## CsLaTe2 [R-3m]
r²SCAN+rVV10 results
shear modulus G: 15 GPa
modulus of elasticity in tension: 39 GPa

## CuV$_{2}$O$_{6}$ [P$\bar{1}$, triclinic]
DFT (PBEsol) results
shear modulus G: 29 GPa
modulus of elasticity in tension: 70 GPa

## K$_{2}$Pb$_{2}$O$_{3}$ [I2$_{1}$3, cubic]
r²SCAN+rVV10 results
shear modulus G: 17 GPa
modulus of elasticity in tension: 43 GPa

## BiIn$_{4}$Se$_{3}$ [I4/mmm, tetragonal]
r²SCAN+rVV10 results
shear modulus G: 24 GPa
modulus of elasticity in tension: 64 GPa

## β-Zr$_{2}$O(PO$_{4}$)$_{2}$
r²SCAN+rVV10 results
shear modulus G: 66 GPa
modulus of elasticity in tension: 174 GPa

## Rb$_{2}$WSe$_{4}$ [Pnma, orthorhombic]
r²SCAN+rVV10 results
shear modulus G: 10 GPa
modulus of elasticity in tension: 25 GPa

## Ge$_{3}$AsP$_{2}$ [C2/m, monoclinic]
r²SCAN+D4 results
shear modulus G: 25 GPa
modulus of elasticity in tension: 60 GPa

## TaNiPt$_{2}$ [Pmmn, orthorhombic]
DFT (r2SCAN) results
shear modulus G: 100 GPa
modulus of elasticity in tension: 266 GPa

## ZrTi3N4 [Cmmm]
DFT (r2SCAN) results
shear modulus G: 181.8 GPa
modulus of elasticity in tension: 449 GPa

## rhombohedral C60 polymer (C) [R$\bar{3}$m, rhombohedral]
r²SCAN+rVV10 results
shear modulus G: 41 GPa
modulus of elasticity in tension: 98 GPa
measured: C (diamond, Fd-3m): shear modulus 535 GPa (Voigt-Reuss-Hill average), Young's modulus 1000 GPa

## monoclinic Ni₂ZnB [C2/m]
DFT (r2SCAN) results
shear modulus G: 75 GPa
modulus of elasticity in tension: 199 GPa

## Y4NiS3 [R-3m]
DFT (LDA) results
shear modulus G: 46 GPa
modulus of elasticity in tension: 120 GPa

## Hf2TaInC2 [P63/mmc]
DFT (r2SCAN) results
shear modulus G: 121 GPa
modulus of elasticity in tension: 295 GPa

## Ti$_{6}$C$_{5}$ [C2/m, monoclinic]
DFT (r2SCAN) results
shear modulus G: 173 GPa
modulus of elasticity in tension: 409 GPa

## Hg$_{2}$CdZnS$_{4}$ [I$\bar{4}$, tetragonal]
r²SCAN+rVV10 results
shear modulus G: 18 GPa
modulus of elasticity in tension: 50 GPa

## LiCuIn2Se4 [I-4]
DFT (r2SCAN) results
shear modulus G: 19 GPa
modulus of elasticity in tension: 50 GPa

## BaMg$_{11}$Au [C2/m, monoclinic]
DFT (r2SCAN) results
shear modulus G: 21 GPa
modulus of elasticity in tension: 53 GPa

## Zr$_{2}$Al$_{4}$C$_{5}$ [R$\bar{3}$m, rhombohedral]
DFT (r2SCAN) results
shear modulus G: 138.1 GPa
modulus of elasticity in tension: 335 GPa

## tetragonal Ag₂HgSnTe₄ [I4̄2m]
DFT (r2SCAN) results
shear modulus G: 13 GPa
modulus of elasticity in tension: 36 GPa

## ScHf$_{6}$N [C2/c, monoclinic]
DFT (r2SCAN) results
shear modulus G: 72 GPa
modulus of elasticity in tension: 179 GPa

## ErNiRh$_{2}$B [P4/mmm, tetragonal]
DFT (r2SCAN) results
shear modulus G: 87 GPa
modulus of elasticity in tension: 226 GPa

## brownmillerite Sr$_{2}$MnGaO$_{5}$
DFT (r2SCAN) results
shear modulus G: 63 GPa
modulus of elasticity in tension: 161 GPa

## Sr3MgIn [Cmcm]
r²SCAN+rVV10 results
shear modulus G: 15 GPa
modulus of elasticity in tension: 37 GPa

## Mg$_{5}$(PO$_{4}$)$_{3}$F [P6$_{3}$/m, hexagonal]
DFT (r2SCAN) results
shear modulus G: 63 GPa
modulus of elasticity in tension: 160 GPa